[r2SCAN meta-GGA] PdNb₅Se₈ [#6], middle pair: lattice constant a = 10.01 Å, lattice constant b = 7.032 Å, lattice constant c = 9.875 Å, shortest distance between the two Pd atoms = 3.516 Å